Simulation summary

Pca2_1 Hf0.5Zr0.5O2 (111) slab in vacuum (5 cation layers), polar c axis, alternating Hf/Zr planes, 2 × (O → NH) per 45 Å² surface cell on each side | r2SCAN+rVV10 (remark: not checked against measurements) | polar displacement of cations relative to anions at the film center, toward the positive surface 0.074 angstrom